With LAK on r2SCAN geometries, we obtain for a Ga atom (neighbours O at 1.85, 1.86, 1.93, 2.01 and 2.18 Å; nearest metal Zn at 2.77 Å; 3.26 Å from the defect) at interstitial H (charge 0; as H on metal; nearest metals Zn at 1.8 Å, Zn at 1.8 Å, Zn at 2.8 Å, Ga at 3.1 Å and Ga at 3.1 Å) in InGaZnO4 (amorphous, low density, 5.53 g/cm³) (remark: a learned potential made the glass; the structure isn't a minimum in HSE06; this form is never the stable one in HSE06) a net s spin on the atom (in its PAW sphere) of -0.003 electrons, a net p spin on the atom (in its PAW sphere) of -0.003 electrons and a net d spin on the atom (in its PAW sphere) of 0.002 electrons.